Q: What does HSE06-D3(BJ)//r²SCAN+rVV10 give for the reaction O-Si(SiCl3)Cl2* + NH3 → O-SiCl2(NH2)* + SiHCl3 (co-reactant's ligand exchange; following O-H* + Si2Cl6 → O-Si(SiCl3)Cl2* + HCl; the grafted Si is bonded to one O of the surface; SiCl3 = trichlorosilyl) on hydroxylated α-cristobalite SiO2(101) (single silanols, 4.9 OH/nm²) (simulation cell of area 1.63 nm²) (remark: r2SCAN+rVV10 missed its lab check on barriers)?
A: The activation barrier (from the adsorbed state) is 1.09 eV, the transition-state energy (relative to the separated reactants) is 0.44 eV and the reverse barrier (from the adsorbed products) is 1.39 eV.